Simulation summary

formula & space group & system & theory & result \\
\hline
RbScO2 & P63/mmc & +2% uniaxial strain along [1-100] & r²SCAN & mean transverse strain -0.396 % \\
TiTaNb$_{2}$Mo$_{4}$ & R-3m & in the TiTaW$_{2}$Mo$_{4}$ lattice & r2SCAN+rVV10 & density of states within about 0.2 eV of the Fermi level 0.875 states/eV per atom \\
NbNi2Si2 & I4/mmm & - & HSE & density of states within about 0.2 eV of the Fermi level 0.289 states/eV per atom \\
ordered In$_{0.2}$Al$_{0.8}$As$_{0.8}$Sb$_{0.2}$ & R3m & - & PET-MAD-S 1.6+D3(BJ) (machine-learned potential) & elastic constant C44 29.97 GPa; Poisson's ratio (Hill average) 0.276; Vickers hardness (empirical estimate) 4.987 GPa; longitudinal speed of sound in a polycrystal 4.986 km/s; transverse speed of sound in a polycrystal 2.772 km/s; elastic Debye temperature 314.8 K \\